Simulation summary

Ruthenium on the gallium site in wurtzite gallium nitride [P63mc] (charge -1, spin 2, about Cs symmetry, nucleus: Ru with 4 N at 2.13 to 2.16 Å, part of the defect and with the most spin) was studied in PBEsol on HSE06 geometries (remark: not checked against measurements; the ground state is unsure), where its ¹⁰¹Ru quadrupole coupling constant CQ equals 217 MHz. Ruthenium on the germanium site in rutile germanium dioxide [P42/mnm] (charge 0, spin 1, about D2h symmetry, nucleus: Ru with 6 O at 1.95 Å, part of the defect and with the most spin) was studied in HSE06 (remark: not checked against measurements), where its ¹⁰¹Ru quadrupole coupling constant CQ equals 223 MHz and its asymmetry parameter of the electric-field-gradient (EFG) tensor equals 0.05.